First-principles data

Compound; Symmetry; Method; net spin moment [Bohr magnetons per atom]
LiMgNiZn₃; P3m1, trigonal; HSE06 hybrid DFT; 0.00
Ca₂Cu(PO₄)₂; C2/m, monoclinic; r2SCAN+U+rVV10; 0.00
Ag₃Cd₂Al₃; P3m1, trigonal; r2SCAN meta-GGA; 0.00
W₃Te₂Se₄; Cm, monoclinic; r2SCAN+rVV10; 0.00
Pt₂ZnAl; I4/mmm, tetragonal; r2SCAN+rVV10; 0.00
MgCdSe₂; P-4m2, tetragonal; r2SCAN meta-GGA; 0.00
CsNb₂O₄; P4/mmm, tetragonal; r2SCAN meta-GGA; 0.00
Hf₂HgSnB₃; P-3m1, trigonal; r2SCAN meta-GGA; 0.00